Computed values

amorphous ternary oxide containing indium and zinc in a mole ratio of 1 to 2, O atom (bonded to 2 In and 1 Zn; to 2 In and 2 Zn without the defect; 2.85 Å from the defect) at interstitial H (charge -1; as H on metal; nearest metals Zn at 1.8 Å, In at 1.9 Å, In at 2.3 Å, Zn at 2.8 Å and Zn at 3.2 Å); r2SCAN (remark: such values missed their lab check; a learned potential made the glass; usually not the lowest form at this charge; includes a lasting rearrangement of the glass); quadrupole coupling C_Q of ¹⁷O: 4.13 MHz; field-gradient asymmetry η: 0.18
amorphous ternary oxide containing gallium and zinc in a mole ratio of 1 to 5, O atom (bonded to 1 Ga and 3 Zn; 2.76 Å from the defect) at an O vacancy with one H 2.8 Å away (charge -1; as H on metal; the missing O was bonded to 1 Ga and 2 Zn; the metals nearest to the vacant site are Zn at 1.5 Å, Ga at 1.6 Å, Zn at 1.9 Å, Zn at 3.2 Å and Zn at 3.5 Å); LAK on r2SCAN geometries (remark: such values missed their lab check; a learned potential made the glass; metals trap two of the electrons, and in HSE06 such forms are almost never as stable as charge +1); quadrupole coupling C_Q of ¹⁷O: -4.38 MHz
amorphous In-Ga oxide (In:Ga = 2:1), O atom (bonded to 2 In and 2 Ga; 3.75 Å from the defect) at interstitial H (charge +1; as a hydroxyl; nearest metals In at 2.5 Å, In at 2.7 Å, Ga at 2.7 Å, In at 2.7 Å and In at 2.9 Å); HSE06 on r2SCAN geometries (remark: such values missed their lab check; a learned potential made the glass); quadrupole coupling C_Q of ¹⁷O: 1.52 MHz
non-crystalline In–Ga–Zn oxide with [In]:[Ga]:[Zn] = 3:2:1, O atom (bonded to 4 In at 2.19 to 2.24 Å), pristine, quenched model 7; LAK on r2SCAN geometries (remark: such values missed their lab check; a learned potential made the glass); quadrupole coupling C_Q of ¹⁷O: 2.31 MHz
amorphous In-Ga oxide (In:Ga = 3:1), O atom (bonded to 3 In and 1 Ga at 1.89 to 2.25 Å), defect-free, quenched sample 5; LAK on r2SCAN geometries (remark: such values missed their lab check; a learned potential made the glass); quadrupole coupling C_Q of ¹⁷O: 1.12 MHz
non-crystalline In–Ga–Zn oxide with [In]:[Ga]:[Zn] = 2:1:3, O atom (bonded to 1 In and 3 Zn; 3.92 Å from the defect) at an O vacancy holding one H (charge +1; as H on metal; the missing O was bonded to 1 In, 1 Ga and 1 Zn; nearest metals Zn at 1.9 Å, In at 2.2 Å, In at 3.0 Å, Zn at 3.1 Å and Zn at 3.1 Å); LAK on r2SCAN geometries (remark: such values missed their lab check; a learned potential made the glass; includes a lasting rearrangement of the glass); quadrupole coupling C_Q of ¹⁷O: -2.89 MHz
amorphous ternary oxide containing gallium and zinc in a mole ratio of 5 to 1, O atom (bonded to 2 Ga and 1 Zn; 3.07 Å from the defect) at interstitial H (charge -1; as a hydroxyl; nearest metals Zn at 2.5 Å, Ga at 2.5 Å, Ga at 2.6 Å, Ga at 2.6 Å and Ga at 2.8 Å); r2SCAN (remark: such values missed their lab check; a learned potential made the glass; metals trap two of the electrons); quadrupole coupling C_Q of ¹⁷O: 4.99 MHz; field-gradient asymmetry η: 0.56
amorphous ternary oxide containing indium and zinc in a mole ratio of 1 to 3, O atom (bonded to 2 In and 2 Zn; 3.07 Å from the defect) at interstitial H (charge -1; as H on metal; nearest metals Zn at 1.6 Å, In at 1.9 Å, Zn at 2.4 Å, Zn at 3.1 Å and Zn at 3.4 Å); LAK on r2SCAN geometries (remark: such values missed their lab check; a learned potential made the glass; usually not the lowest form at this charge); quadrupole coupling C_Q of ¹⁷O: -3.52 MHz
amorphous ternary oxide containing gallium and zinc in a mole ratio of 1 to 2, O atom (bonded to 1 Ga and 2 Zn at 1.81 to 1.96 Å), pristine, quenched model 3; LAK on r2SCAN geometries (remark: such values missed their lab check; a learned potential made the glass); quadrupole coupling C_Q of ¹⁷O: 4.00 MHz
non-crystalline In–Ga–Zn oxide with [In]:[Ga]:[Zn] = 4:1:1, O atom (bonded to 3 In and 1 Zn at 2.02 to 2.25 Å), pristine, quenched model 5; r2SCAN with semicore states (remark: such values missed their lab check; a learned potential made the glass); quadrupole coupling C_Q of ¹⁷O: -1.61 MHz
amorphous ternary oxide containing indium and gallium in a mole ratio of 1 to 1, O atom (bonded to 1 In and 2 Ga; 3.65 Å from the defect) at an O vacancy holding one H (charge -1; as H on metal; the missing O was bonded to 4 In; nearest metals In at 2.0 Å, In at 2.1 Å, In at 2.3 Å, In at 2.4 Å and In at 3.8 Å); HSE06 on r2SCAN geometries (remark: such values missed their lab check; a learned potential made the glass; it may ionize in a larger cell; metals trap two of the electrons, and in HSE06 such forms are almost never as stable as charge +1); quadrupole coupling C_Q of ¹⁷O: 3.73 MHz
amorphous ternary oxide containing indium and zinc in a mole ratio of 2 to 1, O atom (bonded to 2 In and 1 Zn at 1.86 to 2.09 Å), pristine, quenched model 7; LAK on r2SCAN geometries (remark: such values missed their lab check; a learned potential made the glass); quadrupole coupling C_Q of ¹⁷O: 4.38 MHz
amorphous ternary oxide containing indium and gallium in a mole ratio of 1 to 2, O atom (bonded to 1 In and 3 Ga at 1.90 to 2.59 Å), pristine, quenched model 3; LAK on r2SCAN geometries (remark: such values missed their lab check; a learned potential made the glass); quadrupole coupling C_Q of ¹⁷O: 3.65 MHz
non-crystalline In–Ga–Zn oxide with [In]:[Ga]:[Zn] = 1:1:4, O atom (bonded to 2 In and 2 Zn; 2.52 Å from the defect) at interstitial H (charge -1; as H on metal; nearest metals Zn at 1.9 Å, In at 1.9 Å, Zn at 2.2 Å, Zn at 2.5 Å and Zn at 3.2 Å); LAK on r2SCAN geometries (remark: such values missed their lab check; a learned potential made the glass; usually not the lowest form at this charge; includes a lasting rearrangement of the glass); quadrupole coupling C_Q of ¹⁷O: -1.81 MHz
non-crystalline In–Ga–Zn oxide with [In]:[Ga]:[Zn] = 5:1:6, O atom (bonded to 1 In and 3 Zn at 1.93 to 2.37 Å), pristine, quenched model 7; LAK on r2SCAN geometries (remark: such values missed their lab check; a learned potential made the glass); quadrupole coupling C_Q of ¹⁷O: 2.98 MHz
amorphous In-Ga-Zn oxide (In:Ga:Zn = 10:1:1), O atom (bonded to 4 In; 2.83 Å from the defect) at an O vacancy holding one H (charge -1; as H on metal; the missing O was bonded to 3 In and 1 Ga; nearest metals In at 1.8 Å, Ga at 1.9 Å, In at 2.4 Å, In at 2.8 Å and In at 3.4 Å); HSE06 on r2SCAN geometries (remark: such values missed their lab check; a learned potential made the glass; it may ionize in a larger cell; metals trap two of the electrons, and in HSE06 such forms are almost never as stable as charge +1); quadrupole coupling C_Q of ¹⁷O: 2.65 MHz
amorphous ternary oxide containing indium and zinc in a mole ratio of 1 to 1, O atom (bonded to 2 In and 2 Zn; 3.05 Å from the defect) at an O vacancy holding one H (charge +1; as H on metal; the missing O was bonded to 1 In and 2 Zn; nearest metals Zn at 1.8 Å, In at 2.1 Å, Zn at 2.4 Å, Zn at 3.4 Å and Zn at 3.5 Å); r2SCAN (remark: such values missed their lab check; a learned potential made the glass; the structure isn't a minimum in HSE06); quadrupole coupling C_Q of ¹⁷O: 1.56 MHz; field-gradient asymmetry η: 0.51
non-crystalline In–Ga–Zn oxide with [In]:[Ga]:[Zn] = 5:1:3, O atom (bonded to 1 Ga and 3 Zn at 1.87 to 2.08 Å), pristine, quenched model 5; LAK on r2SCAN geometries (remark: such values missed their lab check; a learned potential made the glass); quadrupole coupling C_Q of ¹⁷O: 2.73 MHz
amorphous ternary oxide containing gallium and zinc in a mole ratio of 2 to 1, O atom (bonded to 2 Ga and 1 Zn; 2.57 Å from the defect) at an O vacancy holding two H (charge 0; as two H on metals; the missing O was bonded to 2 Ga and 1 Zn; nearest metals Ga at 1.7 Å, Zn at 1.8 Å, Ga at 2.1 Å, Ga at 3.0 Å and Ga at 3.3 Å); HSE06 on r2SCAN geometries (remark: such values missed their lab check; a learned potential made the glass); quadrupole coupling C_Q of ¹⁷O: 5.63 MHz
non-crystalline In–Ga–Zn oxide with [In]:[Ga]:[Zn] = 1:4:1, O atom (bonded to 1 In, 1 Ga and 1 Zn; 2.66 Å from the defect) at interstitial H (charge +1; as a hydroxyl; nearest metals Ga at 2.4 Å, In at 2.8 Å, Ga at 2.8 Å, Ga at 3.0 Å and In at 3.1 Å); LAK on r2SCAN geometries (remark: such values missed their lab check; a learned potential made the glass); quadrupole coupling C_Q of ¹⁷O: -3.76 MHz
non-crystalline In–Ga–Zn oxide with [In]:[Ga]:[Zn] = 1:3:6, O atom (bonded to 2 Ga and 1 Zn; 2.70 Å from the defect) at an O vacancy holding one H (charge +1; as H on metal; the missing O was bonded to 1 Ga and 3 Zn; nearest metals Zn at 1.6 Å, Ga at 2.3 Å, Zn at 2.5 Å, Ga at 3.0 Å and Zn at 3.2 Å); HSE06 on r2SCAN geometries (remark: such values missed their lab check; a learned potential made the glass); quadrupole coupling C_Q of ¹⁷O: 6.36 MHz
non-crystalline In–Ga–Zn oxide with [In]:[Ga]:[Zn] = 1:2:1, O atom (bonded to 2 Ga and 1 Zn; 3.66 Å from the defect) at interstitial H (charge +1; as a hydroxyl; nearest metals Ga at 2.4 Å, Ga at 2.5 Å, In at 2.6 Å, Ga at 2.7 Å and In at 3.0 Å); LAK on r2SCAN geometries (remark: such values missed their lab check; a learned potential made the glass); quadrupole coupling C_Q of ¹⁷O: 4.83 MHz
amorphous ternary oxide containing indium and gallium in a mole ratio of 1 to 5, O atom (bonded to 3 Ga; 3.18 Å from the defect) at an O vacancy (charge +2; the missing O was bonded to 3 Ga; nearest metals Ga at 2.1 Å, Ga at 2.5 Å, Ga at 2.8 Å, Ga at 3.1 Å and Ga at 3.2 Å); HSE06 on r2SCAN geometries (remark: such values missed their lab check; a learned potential made the glass); quadrupole coupling C_Q of ¹⁷O: 5.47 MHz
amorphous-phase Ga2O3, O atom (bonded to 3 Ga; 3.66 Å from the defect) at interstitial H (charge -1; as a hydroxyl; nearest metals Ga at 2.5 Å, Ga at 2.5 Å, Ga at 2.7 Å, Ga at 3.2 Å and Ga at 3.2 Å); LAK on r2SCAN geometries (remark: such values missed their lab check; a learned potential made the glass; metals trap two of the electrons); quadrupole coupling C_Q of ¹⁷O: 3.64 MHz